DFT results

Formula; Symmetry; System; Method; Result
Hf₅C₄As; Immm; -; HISS; theoretical band-gap energy 0.00 eV
SrCF; C2/m; -; PET-MAD-S 1.6 (machine-learned potential); formation energy per atom -2.23 eV atom⁻¹
CaInBr₃; R3m; -; HSE06 hybrid DFT; mean atomic volume 38.2 Å³ per atom
HfPt7; I4/mmm; -; GFN1-xTB (tight binding); lowest zone-center optical phonon frequency (negative if imaginary) 51.19 cm⁻¹
Zr₆NiBi₂; P6̄2m; -; r2SCAN+rVV10; mean atomic volume 21.9 Å³ per atom
Ag₆BiPO₈; R3; -; DFT (PBEsol); mean atomic volume 13.9 Å³ per atom
KCo₂S₂; I4/mmm; -; PBEsol+DMFT; theoretical band-gap energy 0.00 eV
ZrSnPtS₆; P3m1; -; revTPSS; reciprocal of the direction-averaged inverse hole effective mass 1.697 m_e
Pt5Ti2Al7; Cmmm; -; PET-OMat-S (machine-learned potential); bulk modulus K 160 GPa
ordered RuAsTe₀.₅Se₀.₅; P1̄; at 6 GPa; TASK; theoretical band-gap energy 1.12 eV
LiCa2AgCl6; R3; -1% biaxial strain in the (0001) plane; r2SCAN meta-GGA; mean atomic volume 24.3 Å³ per atom
Cr2Fe; Cmcm; -; DFT (PBEsol); mean atomic volume 11.0 Å³ per atom
CSe₂ (carbon diselenide); P6₃/mmc; at 4 GPa; r2SCAN+rVV10; "electronic DOS in a window of about ±0.4 eV centered on the Fermi energy 0.526 states/eV per atom; H − H(P42/mnm) 726.7 meV per atom"
HfZrTaTe₆; Cm; -; r2SCAN+D3(BJ); bulk modulus K 30 GPa
Ga₂S₂Se; R3̄m; on the lattice of Sc2S2Se; HSE06+D3(BJ); theoretical minimum direct band gap 0.987 eV
Ba3Mg6Pt3Ag2Au; Fmm2; +1.5% biaxial strain in the (010) plane; r2SCAN meta-GGA; "longest Au–neighbour distance in the first coordination sphere 2.929 angstrom; ε_⊥ (normal to the (010) plane) -1.473 %"